Simulation summary

HSE run on complex of one oxygen vacancy and 2 hydrogen atoms near the a-Al2O3/a-SiO2 interface, 2.6 Å deep in a-Al2O3, measured from interface 1 (remark: one site in one model; a metastable level; the passivant doesn't stay bonded at the defect; includes a wider rearrangement of the stack; this method missed its lab check) finished: (+3/+2) charge transition level above the VBM of amorphous Al2O3 = 0.13 eV, (+2/+1) charge transition level above the VBM of amorphous Al2O3 = 4.66 eV
HSE run on near-interface N_O in an a-Al2O3/a-InGa3Zn2O8 stack, a-InGa3Zn2O8 side, 6.3 Å from interface 1, local coordination 1 Ga + 2 In + 1 Zn (remark: one site in one model; a metastable level; the glass itself may hold the carrier; includes a wider rearrangement of the stack; a lower state of another sort isn't counted; not converged with the cell's size; an unsure charge correction; this method missed its lab check) finished: (+4/+3) charge transition level above the VBM of amorphous Al2O3 = 1.93 eV, energy from the +4/+3 transition level up to the amorphous Al2O3 CBM = 3.51 eV
HSE run on interstitial H atom close to the interface between Al2O3 and 4H-SiC(0001), 4H-SiC (000-1) C-face/Al2O3, interface 2, 5.1 Å into the 4H-SiC, charge +1 bonded to 1 C and 1 Si, charge -1 bonded to 3 Si (remark: one site in one model; a metastable level; this method missed its lab check) finished: (0/-1) charge transition level above the VBM of amorphous Al2O3 = 3.80 eV, energy from the 0/-1 transition level up to the amorphous Al2O3 CBM = 1.64 eV